zinc-blende SnC (1 1 0), 5.3 Å film with H-terminated surfaces / r2SCAN / ionization energy 4.8 eV